Calculated properties

With DFT-PBE, we obtain for V₂(BO₃)(CO₃) (space group R32, no. 155) a D_calc of 3.84 g cm⁻³, an energy above the lowest-energy combination of other phases of 204 meV per atom, an E_coh of 6.28 eV per atom and an electronic DOS g(EF) of 0.41 per eV per atom.
With DFT-PBE, we obtain for SmAlO₃ (space group Pnma, no. 62) (spin-unpolarized) a D_calc of 6.96 g cm⁻³. In the lab, SmAlO3 (perovskite, Pnma) shows a density of 7.161 g/cm³ (from unit-cell volume).
With r2SCAN+rVV10, we obtain for TlAg₂CuTe₂ (space group C2/m, no. 12) a D_calc of 8.08 g cm⁻³ and an E_coh of 3.11 eV per atom.
Calculations on ZnInON (space group P3m1, no. 156) with DFT-r2SCAN yield a D_calc of 6.28 g cm⁻³, an energy above the lowest-energy combination of other phases of 60 meV per atom and an E_coh of 3.68 eV per atom.
Calculations on KMnP (space group P4/nmm) with r2SCAN+rVV10 yield a D_calc of 3.11 g cm⁻³, an energy above the lowest-energy combination of other phases of -137 meV per atom and an E_coh of 3.34 eV per atom.
With DFT-r2SCAN, we obtain for LiTi₂Pt₃As₃ (space group P3m1, no. 156) a D_calc of 9.58 g cm⁻³, an energy above the lowest-energy combination of other phases of 70 meV per atom, an E_coh of 4.89 eV per atom and an electronic DOS g(EF) of 0.28 per eV per atom.
With r2SCAN+rVV10, we obtain for Rb2ReF6 (space group Fm-3m) a D_calc of 5.08 g cm⁻³, an energy above the lowest-energy combination of other phases of 37 meV per atom and an E_coh of 4.44 eV per atom.
Calculations on Ba₂PuTaO₆ (space group Fm3̄m, no. 225) with DFT-r2SCAN yield a D_calc of 8.33 g cm⁻³, an energy above the lowest-energy combination of other phases of 9 meV per atom and an E_coh of 6.54 eV per atom.
Calculations on PaIrSn (space group F4̄3m, no. 216) with r2SCAN+rVV10 yield a D_calc of 12.68 g cm⁻³ and an E_coh of 6.71 eV per atom.
Calculations on cubic perovskite KCaF₃ with vdW-DF-cx yield a D_calc of 2.59 g cm⁻³ and an energy above the lowest-energy combination of other phases of 24 meV per atom. As measured, KCaF3 (Pnma) has a density of 2.67 g/cm³ (single crystal, laser host, lightly Yb-doped).
Calculations on Li₂AuBi (space group F4̄3m, no. 216) with r2SCAN+rVV10 yield a D_calc of 9.25 g cm⁻³, an energy above the lowest-energy combination of other phases of 24 meV per atom, an E_coh of 2.85 eV per atom and an electronic DOS g(EF) of 0.10 per eV per atom.
With r2SCAN+U+rVV10, we obtain for Fe(OH)3·H2O (space group P1) a D_calc of 2.94 g cm⁻³ and an energy above the lowest-energy combination of other phases of 37 meV per atom.
Calculations on LaYSc₂O₆ (space group P2₁/m, no. 11) with DFT-PBE yield a D_calc of 5.27 g cm⁻³ and an E_coh of 7.05 eV per atom.
With DFT-r2SCAN, we obtain for CuRhTiO₄ (space group Imma, no. 74) a D_calc of 6.10 g cm⁻³ and an E_coh of 5.42 eV per atom.
With DFT-r2SCAN, we obtain for YMn2ReO6 (space group P21) a D_calc of 7.01 g cm⁻³ and an E_coh of 5.85 eV per atom.
Calculations on FeCl₂ (space group C2/m, no. 12) with r2SCAN+U yield a D_calc of 3.06 g cm⁻³ and an energy above the lowest-energy combination of other phases of -244 meV per atom. Experiment gives FeCl2 (lawrencite, R-3m) a density of 3.16 g/cm³ (specific gravity).
With DFT-r2SCAN, we obtain for K₂TcBr₆ (space group Fm3̄m, no. 225) a D_calc of 3.84 g cm⁻³, an energy above the lowest-energy combination of other phases of 7 meV per atom and an E_coh of 3.05 eV per atom.
Calculations on NaTi₂O₄ (space group Pmmn, no. 59) with r2SCAN+U yield a D_calc of 3.45 g cm⁻³ and an energy above the lowest-energy combination of other phases of 51 meV per atom.
With r2SCAN+rVV10, we obtain for Zr₂TaTe₂ (space group I4/mmm, no. 139) a D_calc of 8.47 g cm⁻³, an energy above the lowest-energy combination of other phases of 145 meV per atom, an E_coh of 5.78 eV per atom and an electronic DOS g(EF) of 0.43 per eV per atom.
Calculations on MgCN₂ (space group P6₃/mmc, no. 194) with DFT-r2SCAN yield a D_calc of 2.46 g cm⁻³, an energy above the lowest-energy combination of other phases of -316 meV per atom and an E_coh of 5.48 eV per atom.
Calculations on La3Rh4Ge4 (space group Immm) with DFT-r2SCAN yield a D_calc of 8.24 g cm⁻³, an energy above the lowest-energy combination of other phases of -17 meV per atom, an E_coh of 5.45 eV per atom and an electronic DOS g(EF) of 0.48 per eV per atom. Measurements on it find a density of 8.32 g/cm³ (U3Ni4Si4 type).
Calculations on CsFeWO5 (space group P31) with r2SCAN+rVV10 yield a D_calc of 4.86 g cm⁻³, an energy above the lowest-energy combination of other phases of 111 meV per atom and an E_coh of 5.64 eV per atom.
Calculations on Fe₂VAl (space group I4/mmm, no. 139) with DFT-r2SCAN yield a D_calc of 6.95 g cm⁻³, an energy above the lowest-energy combination of other phases of 28 meV per atom and an E_coh of 4.63 eV per atom.
With optB86b-vdW, we obtain for SiH3F (space group Cmc21) a D_calc of 1.24 g cm⁻³ and an energy above the lowest-energy combination of other phases of 47 meV per atom.